{"compound": "Zn2Ti", "space_group": "P63/mmc", "method": "DFT (PBE)", "spin polarization P close to the Fermi level [%]": -11.86, "largest single-site spin moment (m_max) [μB]": 0.897}
{"compound": "Ga2Co6Mn3Si", "space_group": "P-3m1", "method": "DFT (PBEsol)", "remark": "doubtful: the average over energy may be far from the value at the Fermi level itself, and can even change the other way", "spin polarization P close to the Fermi level [%]": 69.14}
{"compound": "SrVO3", "space_group": "Pm-3m", "system": "on the lattice of SrMoO3", "method": "DFT (PBE)", "remark": "doubtful: the k-mesh, or the interpolation on it, may be too coarse", "spin polarization P close to the Fermi level [%]": 25.40, "largest single-site spin moment (m_max) [μB]": 0.376}
{"compound": "Sn2VS6", "space_group": "P-3m1", "system": "external pressure of 1 GPa", "method": "r2SCAN meta-GGA", "spin polarization P close to the Fermi level [%]": 92.68, "largest single-site spin moment (m_max) [μB]": 1.394}
{"compound": "VGe3", "space_group": "Pm-3n", "system": "uniaxial [111] strain of +1.5%", "method": "DFT (PBE)", "remark": "doubtful", "spin polarization P close to the Fermi level [%]": -37.45}
{"compound": "VMg2O4", "space_group": "Fd-3m", "system": "ferromagnetic", "method": "DFT-LDA", "spin polarization P close to the Fermi level [%]": 99.59, "largest single-site spin moment (m_max) [μB]": 1.044}
{"compound": "Mn2Fe2CoNi3", "space_group": "P4mm", "system": "at 20 GPa", "method": "DFT (PBE)", "remark": "doubtful", "spin polarization P close to the Fermi level [%]": -2.81}
{"compound": "MnCo4Fe5", "space_group": "P4/mmm", "method": "DFT (PBE)", "spin polarization P close to the Fermi level [%]": -10.19, "largest single-site spin moment (m_max) [μB]": 2.786}
{"compound": "AgNi3Li3O8", "space_group": "R-3m", "system": "(0001) biaxial strain, ε = +3%", "method": "DFT (PBE)", "spin polarization P close to the Fermi level [%]": 50.01, "largest single-site spin moment (m_max) [μB]": 0.614}
{"compound": "L12 TiCo3", "space_group": "Pm-3m", "method": "DFT (PBEsol)", "remark": "doubtful", "spin polarization P close to the Fermi level [%]": -42.31}
{"compound": "AlFeLa2O6", "space_group": "Fm-3m", "method": "DFT (PBEsol)", "remark": "doubtful", "spin polarization P close to the Fermi level [%]": -99.99}
{"compound": "AlGaNi6", "space_group": "P4/mmm", "method": "DFT (PBEsol)", "spin polarization P close to the Fermi level [%]": -39.97, "largest single-site spin moment (m_max) [μB]": 0.247}